Simulation summary

At the BEEF-vdW level, the (11-20) In4AlN3P2 surface (R3m) (5.5 Å thick) shows an electron affinity of 4.69 eV.

At the DFT-PBEsol level, Ti3Co2 (P4/mmm) shows a spin polarization P close to the Fermi level of 8.58 % and a largest local magnetic moment (spin contribution) of 0.856 Bohr magnetons.

According to DFT (r2SCAN), Ba6Sn3AlIn2 (Cm) has a cell volume per atom of 46.1 Å³ per atom.

According to r2SCAN+rVV10, CuAgCl8 (C2) has a DOS near EF (about ±0.4 eV) of 0.432 states/eV per atom.

At the EAM (force field) level, Ta3Pd2 (I4/mmm) shows a cell volume per atom of 17.3 Å³ per atom.

According to hybrid DFT (HSE06), the (10-10) surface of Ca3RhGa3Ge2 (P-62m) (5.9 Å film) has a DOS near EF (about ±0.2 eV) of 0.756 states/eV per atom.

According to r2SCAN+D3(BJ), a neutral vacant Hf site in HfNbO4 (P-421m) (24-site supercell, all Δμ = 0 relative to the elemental phases) (remark: doubtful: it includes the strain energy of another functional's geometry) has a formation energy of 3.41 eV.

According to DFT-PBEsol, Co substituting for Ni (next to 2 In, 6 Ni and 3 Sb) in Ni6In2SnSb (P-6m2) (1 in 24) has a DOS near EF (about ±0.4 eV) of 0.641 states/eV per atom.